crystal	space group	case	functional	remark	result
α-cristobalite SiO$_{2}$(101) slab carrying 4.9 OCH$_{3}$ per nm² of surface	-	surface C atom (bonded to 3 H, and to Cl of the adsorbate; 0.4 Å above the adsorbate-free surface's top heavy atom) beside reacted BCl3 (split into BCl2 (on O) and CH3Cl (with CH3 from the slab, with no bond to the surface)), 0.61 nm⁻² coverage	HSE06 ΔSCF on r2SCAN+rVV10 geometries	its lab check passed, but had no case like this; other products may be lower	C 1s core ionization energy (relative to the vacuum level of the surface with no adsorbate, calibrated using one experimental peak) 290.77 eV
cubic Sc2O3	Ia-3	Al on Sc's site next to F on O's site, charge -1, C1 symmetry, atom: the defect's F, with 1 Al, 3 Sc and 3 O as neighbours	r²SCAN	-	maximum eigenvalue of the atom's 3×3 on-site Hessian block (all other atoms frozen) 11.9 eV/Å²; middle eigenvalue of the on-site force-constant matrix with all other atoms held fixed 5.97 eV/Å²; smallest eigenvalue of the on-site force-constant matrix with all other atoms held fixed 4.82 eV/Å²